Relaxed structures from a DFT study of the step O-H* + O-WF5* → (O)2WF4* + HF (earlier: WF6 binds at O-H and loses F as HF) on amorphous InGaZnO4 with 6.9 OH per nm²

They can include metastable forms, forms that only their symmetry keeps from distorting, and reference structures, such as a clean host or a free molecule. Many lattices were held, and may come from another functional. Learned potentials proposed many of the starting structures, and made any amorphous part.

A slab (4 F, 12 Ga, 12 H, 12 In, 55 O, 1 W and 12 Zn atoms), relaxed in r2SCAN+rVV10 with the first 49 atoms held:
108
Lattice="10.829 0 0 0.3179 10.7511 0 0 0 23" pbc="T T F"
H 6.159 1.301 4.788
H 9.985 6.903 4.75
O 6.706 1.677 5.482
H 1.831 8.44 5.487
O 10.09 6.826 5.7
O 8.868 9.608 5.8
H 6.772 5.285 5.884
O 2.513 8.651 6.131
H 3.297 10.146 6.311
O 6.423 4.947 6.713
Zn 3.717 7.121 6.652
Zn 6.086 3.032 6.78
O 2.601 5.678 6.766
Zn 0.766 6.134 6.838
Ga 9.493 8.29 6.821
In 7.698 0.346 6.874
O 3.888 10.652 6.912
O 5.386 7.717 7.192
O 0.259 7.92 7.801
O 4.489 2.702 7.864
Ga 4.83 9.322 7.923
O 7.258 2.042 8.019
O 1.716 3.176 7.993
Zn 1.709 9.127 7.986
H 9.552 5.044 8.146
O 6.345 10.305 8.126
In 2.622 1.39 8.152
O 10.501 5.272 8.197
O 8.415 7.617 8.2
In 3.377 4.463 8.328
In 6.727 6.307 8.395
O 9.246 10.389 8.537
O 0.994 0.127 8.631
O 3.435 8.629 8.993
In 5.629 1.426 9.35
O 4.987 5.459 9.332
Ga 10.218 0.599 9.431
O 8.09 4.944 9.369
O 9.913 2.411 9.484
Zn 8.079 2.971 9.499
In 7.68 9.351 9.533
In 0.573 3.853 9.64
In 10.23 7.105 9.588
O 3.678 0.929 9.87
O 2.184 5.177 9.933
Zn 4.381 7.154 10.131
O 6.287 7.765 10.135
O 6.467 2.804 10.714
Zn 2.419 8.977 10.718
O 0.559 8.514 10.632
O 6.599 0.079 10.741
O 1.532 2.354 10.881
Zn 5.663 4.56 11.033
O 10.405 5.541 10.969
Ga 8.676 4.986 11.19
O 8.758 8.325 11.201
O 9.959 0.352 11.28
Ga 2.889 1.19 11.624
O 3.289 7.317 11.649
Ga 7.101 7.551 11.836
Ga 10.275 9.345 11.842
O 8.919 3.298 11.929
In 2.292 5.438 12.03
O 7.176 5.719 11.989
O 3.022 10.11 12.09
In 10.763 2.171 12.233
In 6.488 1.24 12.379
O 4.241 4.598 12.373
O 4.426 1.668 12.665
O 5.955 8.557 12.888
Zn 4.024 8.574 12.961
O 1.654 1.368 13.246
O 1.002 4.065 13.306
Ga 4.726 3.282 13.533
O 1.224 6.639 13.518
O 10.747 9.659 13.604
Ga 8.388 3.336 13.725
O 6.591 2.95 13.761
H 1.773 7.344 13.949
O 7.308 0.06 13.968
Zn 1.844 10.347 13.977
O 8.354 7.907 14.142
O 9.689 2.084 14.184
O 9.142 4.913 14.263
Ga 6.995 9.144 14.281
O 2.723 8.676 14.446
Ga 0.232 5.358 14.502
Zn 9.168 0.313 14.553
F 4.758 6.603 14.707
In 1.628 2.614 14.888
Zn 10.319 8.427 15.008
O 3.694 3.255 15.087
Ga 8.515 6.379 15.148
H 3.028 8.532 15.356
H 3.864 3.984 15.711
O 10.27 6.685 15.718
O 1.422 0.732 15.792
O 6.049 8.599 15.82
O 0.969 4.317 15.942
O 9.912 10.008 16.135
O 7.007 6.113 16.152
H 0.696 0.53 16.396
W 5.445 7.005 16.435
H 0.646 4.454 16.836
F 4.585 5.33 16.844
F 3.719 7.773 16.787
H 9.302 9.934 16.874
F 5.779 7.278 18.236

A slab (4 F, 12 Ga, 12 H, 12 In, 55 O, 1 W and 12 Zn atoms), relaxed in rev-vdW-DF2 with the first 49 atoms held:
108
Lattice="10.829 0 0 0.3179 10.7511 0 0 0 23" pbc="T T F"
H 6.159 1.301 4.788
H 9.985 6.903 4.75
O 6.706 1.677 5.482
H 1.831 8.44 5.487
O 10.09 6.826 5.7
O 8.868 9.608 5.8
H 6.772 5.285 5.884
O 2.513 8.651 6.131
H 3.297 10.146 6.311
O 6.423 4.947 6.713
Zn 3.717 7.121 6.652
Zn 6.086 3.032 6.78
O 2.601 5.678 6.766
Zn 0.766 6.134 6.838
Ga 9.493 8.29 6.821
In 7.698 0.346 6.874
O 3.888 10.652 6.912
O 5.386 7.717 7.192
O 0.259 7.92 7.801
O 4.489 2.702 7.864
Ga 4.83 9.322 7.923
O 7.258 2.042 8.019
O 1.716 3.176 7.993
Zn 1.709 9.127 7.986
H 9.552 5.044 8.146
O 6.345 10.305 8.126
In 2.622 1.39 8.152
O 10.501 5.272 8.197
O 8.415 7.617 8.2
In 3.377 4.463 8.328
In 6.727 6.307 8.395
O 9.246 10.389 8.537
O 0.994 0.127 8.631
O 3.435 8.629 8.993
In 5.629 1.426 9.35
O 4.987 5.459 9.332
Ga 10.218 0.599 9.431
O 8.09 4.944 9.369
O 9.913 2.411 9.484
Zn 8.079 2.971 9.499
In 7.68 9.351 9.533
In 0.573 3.853 9.64
In 10.23 7.105 9.588
O 3.678 0.929 9.87
O 2.184 5.177 9.933
Zn 4.381 7.154 10.131
O 6.287 7.765 10.135
O 6.467 2.804 10.714
Zn 2.419 8.977 10.718
O 0.552 8.518 10.653
O 6.571 0.062 10.77
O 1.534 2.365 10.93
O 10.418 5.539 10.99
Zn 5.64 4.555 11.06
Ga 8.676 4.985 11.211
O 8.752 8.32 11.242
O 9.946 0.356 11.3
Ga 2.905 1.192 11.656
O 3.289 7.307 11.662
Ga 7.085 7.545 11.855
Ga 10.279 9.345 11.895
O 8.922 3.308 11.998
O 7.167 5.708 12.022
In 2.264 5.426 12.06
O 3.029 10.103 12.107
In 10.767 2.164 12.298
In 6.506 1.235 12.418
O 4.234 4.603 12.422
O 4.436 1.666 12.713
O 5.97 8.525 12.966
Zn 4.036 8.566 12.979
O 1.667 1.356 13.315
O 1.007 4.061 13.391
Ga 4.725 3.289 13.597
O 1.199 6.657 13.556
O 10.741 9.668 13.673
O 6.597 2.944 13.82
Ga 8.396 3.364 13.811
H 1.783 7.348 13.995
O 7.27 0.057 14.066
Zn 1.862 10.335 14.061
O 9.694 2.087 14.267
O 8.379 7.931 14.348
O 9.142 4.933 14.407
Ga 6.973 9.125 14.398
O 2.748 8.645 14.488
Zn 9.126 0.321 14.648
Ga 0.258 5.367 14.604
F 4.826 6.473 14.859
In 1.638 2.591 14.988
Zn 10.344 8.451 15.126
O 3.726 3.221 15.182
Ga 8.542 6.39 15.352
H 3.059 8.49 15.408
H 3.896 3.952 15.821
O 1.471 0.697 15.907
O 10.329 6.698 15.863
O 5.993 8.577 15.933
O 1.033 4.327 16.051
O 10.005 10.079 16.251
H 0.668 0.485 16.425
O 7.045 6.132 16.395
W 5.432 6.978 16.604
H 0.659 4.427 16.943
F 3.657 7.711 16.861
H 9.403 9.994 17.009
F 4.609 5.283 17.058
F 5.711 7.339 18.413

A slab (4 F, 12 Ga, 12 H, 12 In, 55 O, 1 W and 12 Zn atoms), relaxed in PBEsol with the first 49 atoms held:
108
Lattice="10.829 0 0 0.3179 10.7511 0 0 0 23" pbc="T T F"
H 6.159 1.301 4.788
H 9.985 6.903 4.75
O 6.706 1.677 5.482
H 1.831 8.44 5.487
O 10.09 6.826 5.7
O 8.868 9.608 5.8
H 6.772 5.285 5.884
O 2.513 8.651 6.131
H 3.297 10.146 6.311
O 6.423 4.947 6.713
Zn 3.717 7.121 6.652
Zn 6.086 3.032 6.78
O 2.601 5.678 6.766
Zn 0.766 6.134 6.838
Ga 9.493 8.29 6.821
In 7.698 0.346 6.874
O 3.888 10.652 6.912
O 5.386 7.717 7.192
O 0.259 7.92 7.801
O 4.489 2.702 7.864
Ga 4.83 9.322 7.923
O 7.258 2.042 8.019
O 1.716 3.176 7.993
Zn 1.709 9.127 7.986
H 9.552 5.044 8.146
O 6.345 10.305 8.126
In 2.622 1.39 8.152
O 10.501 5.272 8.197
O 8.415 7.617 8.2
In 3.377 4.463 8.328
In 6.727 6.307 8.395
O 9.246 10.389 8.537
O 0.994 0.127 8.631
O 3.435 8.629 8.993
In 5.629 1.426 9.35
O 4.987 5.459 9.332
Ga 10.218 0.599 9.431
O 8.09 4.944 9.369
O 9.913 2.411 9.484
Zn 8.079 2.971 9.499
In 7.68 9.351 9.533
In 0.573 3.853 9.64
In 10.23 7.105 9.588
O 3.678 0.929 9.87
O 2.184 5.177 9.933
Zn 4.381 7.154 10.131
O 6.287 7.765 10.135
O 6.467 2.804 10.714
Zn 2.419 8.977 10.718
O 0.561 8.514 10.632
O 6.581 0.073 10.748
O 1.529 2.349 10.894
Zn 5.669 4.563 11.038
O 10.412 5.541 10.967
Ga 8.682 4.986 11.186
O 8.757 8.322 11.212
O 9.954 0.352 11.281
Ga 2.896 1.184 11.631
O 3.289 7.309 11.643
Ga 7.096 7.541 11.832
Ga 10.282 9.346 11.845
O 8.928 3.315 11.955
In 2.298 5.417 12.039
O 7.184 5.713 11.995
O 3.044 10.096 12.091
In 10.766 2.167 12.254
In 6.49 1.228 12.395
O 4.259 4.601 12.387
O 4.429 1.661 12.678
O 5.972 8.518 12.928
Zn 4.043 8.559 12.945
O 1.661 1.337 13.255
O 1.007 4.035 13.335
Ga 4.733 3.277 13.541
O 1.272 6.595 13.553
O 10.754 9.641 13.611
O 6.597 2.927 13.777
Ga 8.393 3.339 13.751
O 7.286 0.037 14.004
H 1.827 7.333 13.972
Zn 1.863 10.318 14.002
O 9.675 2.056 14.187
O 8.386 7.911 14.259
Ga 6.996 9.114 14.334
O 9.147 4.885 14.378
O 2.737 8.623 14.429
Zn 9.147 0.284 14.54
Ga 0.267 5.334 14.55
F 4.862 6.531 14.773
In 1.652 2.573 14.912
Zn 10.338 8.429 15.044
O 3.72 3.229 15.109
Ga 8.553 6.373 15.253
H 3.06 8.46 15.348
H 3.884 3.971 15.739
O 1.45 0.685 15.816
O 10.329 6.683 15.763
O 6.048 8.591 15.875
O 1.022 4.283 15.984
O 10.038 10.063 16.145
H 0.612 0.463 16.278
O 7.069 6.146 16.304
W 5.466 6.993 16.514
F 3.706 7.749 16.759
H 0.606 4.342 16.86
F 4.623 5.306 16.921
H 9.449 9.999 16.914
F 5.715 7.312 18.324
